Computed values

Ga5N2As2Sb in Cm, monoclinic
functional: PET-MAD-S 1.6 (machine-learned potential)
volume per atom: 18.4 Å3/atom

ZnPtTaLi in F-43m, cubic
functional: HSE12s
CBM effective mass: 1.79 m_0

rubidium tellurate in I4/mmm, tetragonal
functional: HSE12
CBM effective mass: 0.70 m_0

TaZrSr2O6 in Fm-3m, cubic
functional: DFT-HSE06
lowest optical phonon frequency at Γ (imaginary shown as negative): -122.2 cm^-1

B2NP, two-dimensional (2D) nanosheet, lattice parameters set to B2NAs values
functional: DFT-r2SCAN
computed minimum direct band gap: 2.049 eV

C2As2F12N2Te4 in P21/c, monoclinic, 2 GPa
functional: BEEF-vdW
remark: doubtful
directionally averaged hole effective mass (harmonic mean): 3.838 m_0

Al4NiYGe2 in R-3m, rhombohedral
functional: DFT-HSE06
computed band-gap energy: 0.00 eV

CdSnBi2 in P4/mmm
functional: DFT-r2SCAN
volume per atom: 28.7 Å3/atom

AlIn5P5Sb in Pmm2, orthorhombic, +1% [100] uniaxial strain
functional: GFN1-xTB (tight binding)
strain energy per atom: 0.509 meV per atom
longitudinal stress in uniaxial tension (+) or compression (−): 0.637 GPa

Co3Ru2Si10 in R-3m, rhombohedral
functional: MACE-MPA-0 (machine-learned potential)
Voigt–Reuss–Hill shear modulus: 32.57 GPa
Hill-averaged Young's modulus: 91.94 GPa
elastic stiffness constant C11: 225.1 GPa
elastic stiffness constant C12: 143.6 GPa
elastic stiffness constant C13: 143.8 GPa
elastic stiffness constant C33: 247.8 GPa

Al3GaSbAs3 in P3m1, trigonal
functional: rev-vdW-DF2
computed band-gap energy: 0.00 eV

Pt6Hf2B in Fm-3m, cubic, lattice parameters set to Ti2Pt6B values
functional: DFT-r2SCAN
average DOS within approximately ±0.2 eV of the Fermi level: 0.969 states/eV per atom